{"formula": "SiO2/Si3N4", "case": "Si atom (bonded to 1 O at 1.65 Å and 3 N at 1.65 to 1.75 Å; 1.6 Å from the defect's centre; 0.3 Å into the amorphous SiO2 from the interface) at an O vacancy (charge 0; 1.4 Å into the amorphous SiO2 from the interface) in a stack", "xc": "HSE06 ΔSCF", "remark": "atoms' shifts narrowly missed their lab check; one small model of the interface; atoms move off their sites; the frozen core made Si's shifts 12% too large in test molecules", "Si 2p chemical shift relative to the same atom in the absence of the defect [eV]": -1.02}
{"formula": "SiO2/4H-SiC(1-100) stack", "case": "Si atom (bonded to 1 F at 1.59 Å and 3 C at 1.84 to 1.89 Å; bonded to the added F; 0.4 Å into the 4H-SiC from the interface) at a Si dangling bond (backed by three C) with added F (charge 0; 0.3 Å into the amorphous SiO2 from the interface) in a stack", "xc": "r2SCAN ΔSCF on HSE06 geometries", "remark": "atoms' shifts narrowly missed their lab check; one small model of the interface; the frozen core made Si's shifts 12% too large in test molecules", "Si 2p binding energy minus its average over interior sites of the 4H-SiC without the defect [eV]": 0.65}
{"formula": "4H-SiC", "sg": "P63mc", "case": "B on C's site next to a vacancy of C, 4H polytype, charge +1, on the C site with 4 Si at 1.89 Å, atom: Si with 2 C at 1.85 to 1.86 Å and 1 B at 1.87 Å, 1.9 Å from the defect", "xc": "PBEsol ΔSCF on r2SCAN geometries", "remark": "such values missed their lab check; the frozen core may make Si's shifts 10 to 20% too large", "Si 2p binding energy shift with respect to the corresponding site in the pristine bulk [eV]": -0.10, "Si 2p core-level binding energy shift relative to the average over Si sites in the perfect crystal [eV]": -0.08}
{"formula": "SiO2 on Si(001)", "case": "Si atom (bonded to 3 O at 1.60 to 1.62 Å and 1 Cl at 2.03 Å; bonded to the added Cl; 3.2 Å into the amorphous SiO2 from the interface) at a Si dangling bond (backed by three O) with added Cl (charge 0; 2.9 Å into the amorphous SiO2 from the interface) in a stack", "xc": "HSE06 ΔSCF", "remark": "atoms' shifts narrowly missed their lab check; one small model of the interface; the frozen core made Si's shifts 12% too large in test molecules; includes this model's interface dipole", "Si 2p binding energy shift with respect to the average in the interior of defect-free silicon [eV]": 4.18}